Calculated properties

r2SCAN ΔSCF on r2SCAN+rVV10 geometries predicts that an N atom (in C2H6NSi; bonded to 2 C and Si; accepting an H bond from O) of the adsorbed product of the step O-SiH(NMe2)2* → O-SiH(NMeCH2)* + HNMe2 (earlier: SiH(NMe2)3 binds at O-H and loses NMe2 as HNMe2) on SiO2 (amorphous, 4.1 surface OH per nm²) (adsorption density 0.69 nm⁻²) (remark: not checked against measurements; one small patch, and a learned potential made the glass; the surface is metastable, as it has a lower form; the product may have lower forms) has a N 1s BE shift relative to N coordinated to 2 C and one Si in tris(dimethylamino)silane (TDMAS) vapor of 0.84 eV, an initial-state N 1s CLS (ref.: N bonded to 2 C and Si in gas-phase TDMAS, SiH(NMe2)3) of 1.60 eV and a final-state (screening) part of the N 1s shift (relative to N bonded to 2 C and Si in gaseous SiH(NMe2)3) of -0.76 eV.